DFT results

Au6AgSn (P-6m2), neutral Ag interstitial, 24-atom cell
functional: HSE06 hybrid DFT
N(E) within ~0.4 eV of E_F: 0.223 states/eV per atom

PtRh2S4 (I4_1/amd, No. 141), As_{S}, site fraction 1/16
functional: DFT-LDA
N(E) within ~0.4 eV of E_F: 0.520 states/eV per atom

ordered ScTe0.5S0.5 (R3m, No. 160), V_{S}^{0}, supercell size: 28 atoms
functional: DFT (PBEsol)
N(E) within ~0.4 eV of E_F: 0.473 states/eV per atom

In5S7 (C2/m, No. 12), V_{In}^{0} (site 3 of 3), supercell size: 36 atoms
functional: r²SCAN+SOC
N(E) within ~0.4 eV of E_F: 0.021 states/eV per atom

ZrSi2-type HfSi2, Pb_{Si} (next to 4 Hf and 4 Si), x_Pb = 5%
functional: r2SCAN meta-GGA
N(E) within ~0.4 eV of E_F: 0.256 states/eV per atom

HfTaN (P4/nmm, No. 129), Zr_{Ta}, site fraction 1/8
functional: HSE06 hybrid DFT
N(E) within ~0.4 eV of E_F: 0.347 states/eV per atom

Ti3Al7 (P-1, No. 2)
functional: OFR2
N(E) within ~0.4 eV of E_F: 0.462 states/eV per atom

MgY2Pd3Al4 (P-4m2, No. 115), Kr_{i}^{0}, supercell size: 30 atoms
functional: rMS-RPBEl
N(E) within ~0.4 eV of E_F: 0.491 states/eV per atom

LaCeIr2Ga6 (Amm2, No. 38)
functional: DFT (PBEsol)
N(E) within ~0.4 eV of E_F: 1.228 states/eV per atom
enthalpy of mixing ΔH_mix from the I4mm end members CeIrGa3 and LaIrGa3: 5.417 meV atom⁻¹

ScPt6Zn (P4/mmm, No. 123), Cd_{Zn}, site fraction 1/4
functional: HSE06 hybrid DFT
N(E) within ~0.4 eV of E_F: 0.570 states/eV per atom

Sc3Ni2In4 (P-6, No. 174), Ni_{In}^{0} (11-fold site), supercell size: 27 atoms
functional: r2SCAN meta-GGA
N(E) within ~0.4 eV of E_F: 0.470 states/eV per atom

ZrNbRu2 (P4/mmm, No. 123), Nb_{Ru}^{0}, supercell size: 32 atoms
functional: DFT-LDA
N(E) within ~0.4 eV of E_F: 0.826 states/eV per atom

CrZrTaC3 (Imm2, No. 44), B_{C} (site 1 of 3), site fraction 1/15
functional: DFT (PBEsol)
N(E) within ~0.4 eV of E_F: 0.472 states/eV per atom
spin polarisation in the vicinity of the Fermi level: 34.58 %
total magnetic moment per cell: 8.568 Bohr magnetons
largest local spin magnetic moment μ_spin: 1.769 Bohr magnetons

Ca2Rh4NiB4 (Fmmm, No. 69), Au_{Rh} (site 1 of 2), site fraction 1/12
functional: r2SCAN meta-GGA
N(E) within ~0.4 eV of E_F: 0.204 states/eV per atom

Mg4La2AuAg (Amm2, No. 38)
functional: HSE06 hybrid DFT
N(E) within ~0.4 eV of E_F: 0.505 states/eV per atom

Nb2MnPd (P4/mmm, No. 123), Pt_{Pd}, site fraction 1/8
functional: r2SCAN meta-GGA
N(E) within ~0.4 eV of E_F: 0.707 states/eV per atom

YAg9Bi2 (P-1), neutral Bi vacancy, 36-atom cell
functional: DFT (PBEsol)
N(E) within ~0.4 eV of E_F: 0.421 states/eV per atom

ZrV3Mo2N6 (P3m1, No. 156)
functional: r2SCAN meta-GGA
N(E) within ~0.4 eV of E_F: 0.516 states/eV per atom

Zr3Ta2WC6 (P1, No. 1), V_{Zr}^{0} (site 2 of 3), supercell size: 36 atoms
functional: r2SCAN meta-GGA
N(E) within ~0.4 eV of E_F: 0.244 states/eV per atom

TaNb2N3 (Imm2), C substituting for N (site 4 of 4), 1 in 12
functional: HSE12s
N(E) within ~0.4 eV of E_F: 0.213 states/eV per atom

Pd2TeSeI4 (Pm)
functional: DFT-LDA
N(E) within ~0.4 eV of E_F: 0.291 states/eV per atom

Pd4In3Al (P4/mmm), Mg substituting for In (next to 1 Al, 5 In and 8 Pd), 1 in 12
functional: HSE06 hybrid DFT
N(E) within ~0.4 eV of E_F: 0.243 states/eV per atom

Sc3Pt2Zn9 (C2/m), neutral Pt vacancy, 28-atom cell
functional: r2SCAN meta-GGA
N(E) within ~0.4 eV of E_F: 0.505 states/eV per atom

Sc10FeRu (P-1, No. 2)
functional: DFT-LDA
N(E) within ~0.4 eV of E_F: 1.263 states/eV per atom

Sr2PtNi3Sb4 (P-4m2, No. 115), V_{Sb}^{0} (site 1 of 3), supercell size: 30 atoms
functional: BEEF-vdW
N(E) within ~0.4 eV of E_F: 0.591 states/eV per atom

1T-NbS2, Sb_{Nb}, site fraction 1/9
functional: DFT (PBEsol)
N(E) within ~0.4 eV of E_F: 0.452 states/eV per atom

V5B2P (I4/mcm, No. 140), H_{i}^{0}, supercell size: 32 atoms
functional: DFT (PBEsol)
N(E) within ~0.4 eV of E_F: 0.381 states/eV per atom

Rh3NiZn4 (P4/mmm, No. 123), Pd_{Ni}, site fraction 1/4
functional: DFT (PBEsol)
remark: doubtful
N(E) within ~0.4 eV of E_F: 0.618 states/eV per atom

Ca2HfPt4Ga3 (P-4m2, No. 115), C_{i}^{0}, supercell size: 30 atoms
functional: HSE06 hybrid DFT
N(E) within ~0.4 eV of E_F: 0.306 states/eV per atom

TaNi9Si2 (P4/mmm, No. 123), V_{Ta}^{0}, supercell size: 48 atoms
functional: OFR2
N(E) within ~0.4 eV of E_F: 0.687 states/eV per atom

Y2PTe (P6_3/mmc, No. 194), Sc_{Y}, site fraction 1/16
functional: HSE06 hybrid DFT
N(E) within ~0.4 eV of E_F: 0.341 states/eV per atom

ScZrBi (I4/mmm, No. 139), Ta_{Zr}, site fraction 1/10
functional: BEEF-vdW
N(E) within ~0.4 eV of E_F: 0.972 states/eV per atom